Simulation summary

r²SCAN+rVV10 predicts that ZrO$_{2}$:Ce (Pca2₁, Ce on 6.25% of cation sites) ((111)-oriented film at +1% biaxial strain, single Zr$_{30}$Ce$_{2}$O$_{64}$ special quasirandom structure) has a d$_{polar}$, anion average, referenced to fluorite sites of 0.268 Å.

DFT (r2SCAN) gives (111) cleavage through a layer of substitutional Al on Co sites in cobalt disilicide (space group Fm$\bar{3}$m, no. 225) (fluorite-type, 2.05 Al/nm² (1 per 4 in-plane primitive cells), charge-neutral cell, cleaved between planes 1.53 Å apart, Si-terminated on both sides, Al in the bulk before cleavage) a q$_{Bader}$(Al) of 1.79 e, a minimum Al-Si distance of 2.478 Å and an expansion perpendicular to the sheet of 0.13 Å.

PBEsol ΔSCF on r²SCAN+rVV10 geometries gives a surface Zr atom (bonded to H and 6 O; 0.9 Å below the adsorbate-free surface's top heavy atom; one of 2 alike) beside intact adsorbed SiH4 on clean m-ZrO$_{2}$($\bar{1}$11) (at a coverage of 0.75/nm²) (remark: its lab check passed, but had no case like this; its calibration, in a metal, may not carry over; at best metastable, as a reacted form is lower; less sure for a transition metal in a compound) a BE(Zr 3d5/2) relative to E$_{vac}$ of the surface prior to adsorption (single-line experimental calibration) of 186.25 eV.

PBEsol on HSE06 geometries predicts that Mn on Ga's site in zinc-blende GaP (space group F-43m) (charge 0, spin 2, about C3v symmetry, nucleus: Ga with 4 P at 2.36 to 2.37 Å, 3.82 Å from the atom with the most spin, mean of 3 alike) (remark: the isotropic part lacks core polarization) has a ⁶⁹Ga isotropic hyperfine coupling of 14.9 MHz and a dipolar hyperfine coupling T(⁶⁹Ga) (A∥ = A$_{iso}$ + 2T) of 0.19 MHz.

LAK on r²SCAN geometries predicts that an O atom (bonded to 1 In and 2 Ga; 3.41 Å from the defect) at an O vacancy (charge 0; the missing O was bonded to 2 In and 1 Ga; nearest metals In at 1.6 Å, Ga at 1.8 Å, In at 2.7 Å, Ga at 3.0 Å and Ga at 3.3 Å) in amorphous ternary oxide containing indium and gallium in a mole ratio of 1 to 2 (remark: such values missed their lab check; a learned potential made the glass) has a ¹⁷O quadrupolar coupling constant C_Q of 4.32 MHz.

optB88-vdW//rev-vdW-DF2 predicts that the elementary step SiH$_{2}$I$_{2}$(ads) → SiHI$_{2}$(ads) + H(ads) on CsCl-structured RuSi(110) terminated by both Ru and Si, at CO precoverage of 6.2 nm⁻² (in-plane cell area 0.97 nm²) (remark: the same calculation in rev-vdW-DF2 missed its lab check on clean surfaces' barriers) has a reverse activation barrier from the separately adsorbed products of 1.06 eV and an E$_{TS}$ − E(gas-phase reactant) of -0.43 eV.

PBEsol on r²SCAN geometries predicts that Ag migration by the vacancy mechanism in Ni3Si (space group Pm-3m) (on Ni's site, paired with a vacancy of Ni, rich limits set by the pure elements or spontaneous vacancies, ignoring other compounds) (remark: the same calculation in r2SCAN missed its lab check; an upper bound; diffusion in real samples may be far faster) has an E$_{a}$ for diffusion, equilibrium c$_{v}$, Ni-rich of 2.62 eV and an E$_{a}$ for diffusion, equilibrium c$_{v}$, Si-rich of 1.92 eV.

DFT (r2SCAN) gives a Zn atom (bonded to 4 O; 3.59 Å from the defect) at an O vacancy holding two H (charge +2; as one H on metal and a hydroxyl; the missing O was bonded to 2 In and 1 Zn; nearest metals Zn at 1.9 Å, In at 2.0 Å, In at 2.0 Å, In at 3.2 Å and Zn at 3.9 Å) in amorphous In-Zn oxide (In:Zn = 1:2) (remark: such values missed their lab check; a learned potential made the glass) a zinc-67 quadrupolar coupling C_Q of 36.3 MHz and an asymmetry parameter η of the electric field gradient tensor of 0.48.

LAK on r²SCAN geometries gives an In atom (bonded to 6 O at 2.14 to 2.43 Å) in amorphous ternary oxide containing indium and gallium in a mole ratio of 2 to 1 (quenched sample no. 3, free of defects) (remark: such values missed their lab check, which had only other elements; a learned potential made the glass) a ¹¹⁵In quadrupolar coupling constant C_Q of 162 MHz.

r²SCAN+rVV10 predicts that a shorted capacitor of polar (Pca21) Hf0.5Zr0.5O2 (001) on Ti-ended TiN(111) and under Ir(111) (8 cation planes thick, ordered alloy, rock-salt TiN and fcc Ir strained to fit the film, abrupt single-domain model, polarization counted from cubic fluorite, polarized toward the top interface, at the interface that the polarization points toward) (remark: not checked against measurements; the top electrode is strained by up to 6.9%) has an interfacial Hf–Ir contact density (Hf in the film, Ir in the electrode) of 15.1 per nm², a closest Hf(film)···Ir(electrode) contact of 2.82 Å and a mean separation of film Hf and electrode Ir atoms in contact across the interface of 3.01 Å.

r²SCAN molecular dynamics gives the recoil ejection of SO2 from the surface of monolayer of MoS2, then modified (added O: 5.7 per nm²) (kick along the outward normal to the group SO2 as a whole, which has 2 S-O and 1 S-Mo bonds to the surface and whose S lies 1.18 Å below the highest atom, 1.40 nm² cell at 0 K, one trajectory after a recoil of 3.316 eV) (remark: may be off, as the trajectory didn't conserve energy well) a polar ejection angle θ of SMoO$_{6}$ at the moment of escape of 12 °, an in-plane translational energy of SMoO$_{6}$ on leaving the surface of 0.03 eV, a rovibrational kinetic energy of SMoO$_{6}$ as it clears the surface of 0.72 eV, an E$_{k}$(slab) when the SMoO$_{6}$ gets clear of the surface of 0.33 eV and a displacement of the most displaced slab atom as the departing SMoO$_{6}$ clears the surface of 0.76 Å.

TASK on r²SCAN geometries gives S-doped SnO$_{2}$ (P42/mnm, 1.04% of O sites substituted, 5.7×10²⁰ cm⁻³) (q = 0 dopants in a periodic supercell, undoped-host r2SCAN lattice parameters, site symmetry C$_{s}$, scalar-relativistic) (remark: the same calculation in HSE06 missed its lab check; another form is close in energy, and other methods may prefer it; other states lie between the host-like edges) a theoretical Δ(E$_{C}$ − E$_{V}$) on doping for the host-like band edges of 0.099 eV.

DD-r²SCAN + one-dimensional multiphonon theory with HSE06 coupling gives Cu$_{\mathrm{Ti}}$ in rutile titanium dioxide (spin-polarized, total moment 4 μB at charge state +1 and 3 μB at charge state 0) (remark: the same atoms are lower as another defect; depends on the cell's size; the host also self-traps holes; from an extrapolated curve; such values missed their lab check badly, and real capture can be far faster) a direct non-radiative multiphonon capture cross-section for holes at 300 K, defect initially in charge state 0 of 9.5e-16 cm².

HSE06//r²SCAN+rVV10 predicts that the reaction HCl(g) → HCl(surface, split or whole) on 11.2 HCl nm⁻² on initially bare 4H-SiC(11$\bar{2}$0) (surface area of 1.07 nm² per cell) (remark: r2SCAN+rVV10 missed its lab check on metals; a rebuilt layer, which a real surface needn't reach) has an average reaction energy from zero to this coverage of -2.25 eV and a coverage-averaged reaction energy, 7.5 nm⁻² → this coverage of -0.32 eV.

binary-encounter-Bethe (BEB) theory on G0W0 levels//ωB97X-D3(BJ) gives gaseous n-C5H12 (name: pentane) (remark: not checked against measurements) an electron energy E$_{max}$ at peak ionization cross section of 72 eV.

LAK on r²SCAN geometries gives 4H-SiC (P63mc) with Pb on 1.56% of the C sites (7.6×10²⁰ cm⁻³) (periodic array of neutral dopants, site beside 4 Si (hexagonal), at the undoped r2SCAN lattice, site symmetry 3m, no spin-orbit coupling) (remark: not checked against measurements; another form is close in energy, and other methods may prefer it) an energy of the lowest split conduction-band-edge level in the doped crystal relative to the undoped edge of -0.291 eV, an unfolded spectral weight of the lowest component of the split conduction band minimum of 23 %, a conduction band edge shift ΔE$_{c}$ on doping (second-lowest split level) of -0.042 eV, a spectral weight (split conduction band edge, 2nd-lowest level) of 7 %, an energy shift upon doping of the third-lowest level of the split conduction band minimum of 0.041 eV and a share of spectral weight in the third-lowest sublevel of the split CBM of 65 %.